Computed values

Compound; Space group; Theory; Range-separation parameter μ [Å⁻¹]
Ag₄(SO₄)Te; P2₁3; a fit to the RPA's screening (on r2SCAN's bands); 1.29